Calculated properties

Compound & System & Functional & Remark & ⁹¹Zr anisotropic hyperfine coupling constant b (A∥ = a + 2b) [MHz] \\
\hline
baddeleyite (ZrO₂) & Ge(Zr)–N(O) pair, charge 0, spin 1/2, on the O site with 3 Zr at a mean 2.09 Å, about C1 symmetry, nucleus: Zr with 6 O at 2.03 to 2.27 Å and 1 N at 2.28 Å, 2.28 Å from the atom with the most spin & PBEsol on HSE06 geometries & this charge is never the stable one; the isotropic part lacks core polarization & 0.71 \\